Simulation summary

| crystal | symmetry | system | method | remark | surface energy [J/m²] |
|---|---|---|---|---|---|
| Ta2O5 | Pmmn, #59 | (100) face | r2SCAN | - | 0.91 |
| Sc2In(AsO4)3 | Imma | (310) surface | r2SCAN | - | 0.90 |
| CrB-type ThCo | - | (010) face, spin polarization neglected | r2SCAN | - | 0.97 |
| WPt3 | Cm, #8 | (10-1) face | r2SCAN | - | 2.44 |
| BaSr3Ag4 | Pm | (20-1) surface | r2SCAN | - | 0.52 |
| Be4GeSi2BC3N | R3m, #160 | (10-11) face | r2SCAN | may be polar | 2.15 |
| ZrMoC2 | P63/mmc | (10-13) surface | r2SCAN | - | 2.62 |
| NdAgCl4 | P4/nbm, #125 | (001) face | r2SCAN+rVV10 | - | 0.41 |
| BeGa2Te4 | I-4, #82 | (103) face | r2SCAN+rVV10 | - | 0.56 |
| CaY2O4 | Fd-3m | (111) surface | r2SCAN | - | 1.56 |
| β-RhBi2 | - | (100) face | optB86b-vdW | - | 0.29 |
| Mg32TeSe25S6 | P-6m2, #187 | (10-10) face | r2SCAN | - | 0.63 |
| MoAu2B4 | P-3m1 | (0001) surface | r2SCAN | - | 1.74 |
| NiPt7 | P-43m | (100) surface | r2SCAN | - | 1.96 |
| PaCoSn | F-43m | (210) surface, no spin | r2SCAN | - | 1.47 |
| Cs2(N3)I | P4/mbm, #127 | (102) face | r2SCAN+rVV10 | - | 0.25 |